Computed values

## TiK3Cl6 [P2_1/c]
r2SCAN+U+rVV10 results
saturation magnetization: 0.044 T